First-principles data

KLaS4 (P4/nbm, no. 125)
functional: r²SCAN
D_calc: 3.35 g/cm3
energy above the lowest-energy combination of other phases: 16 meV/atom
cohesive energy Ec: 4.23 eV per atom

La2Pt2I (P6_3/mmc, no. 194)
functional: r²SCAN+rVV10
remark: the magnetic order is undecided
largest atomic magnetic moment: 0.07 μB
saturation magnetisation μ_0M_s: 0.05 T
spin polarization ratio at the Fermi energy (absolute value): 26 %
ferromagnetic stabilization energy relative to the lowest competing magnetic order: 2 meV per magnetic atom

NaZr3AsS4 (P3m1)
functional: r²SCAN+rVV10, for the best-conducting or the mean polarisation
remark: above a zero of ε1 at 1.28 eV that is too damped to count
ħω_p of the lowest plasmon (most conductive polarisation or polarisation average): 19.05 eV

LaYRh6H2 (Fm-3m, no. 225)
functional: r²SCAN
D_calc: 10.20 g/cm3
energy above the lowest-energy combination of other phases: 88 meV/atom
cohesive energy Ec: 4.97 eV per atom
density of states at the Fermi level: 0.66 per eV per atom

CaTb4Si3O13 (P6_3, no. 173)
functional: r²SCAN
remark: 4f moments left out
total magnetic moment per atom: 0.00 μB/atom

MgS2 (Pnma, no. 62)
functional: r²SCAN
D_calc: 2.47 g/cm3
cohesive energy Ec: 3.57 eV per atom

Li2NiAl3 (P3m1)
functional: PBE
mean atomic volume: 13.9 Å3/atom

RbIrSn2 (Cmcm)
functional: r²SCAN
phonon contribution to the resistivity at room temperature along the best-conducting axis: 31.78 μΩ·cm
resistivity anisotropy ρ_max/ρ_min: 6.96
phonon contribution to the resistivity at 77 K (Ziman formula, r2SCAN meta-GGA): 12.05 μΩ·cm
temperature coefficient of the phonon-limited resistivity at room temperature in r2SCAN: 0.342 % per K
Drude relaxation time at room temperature (r2SCAN): 6.9 fs
plasma energy ħω_p (r2SCAN): 3.58 eV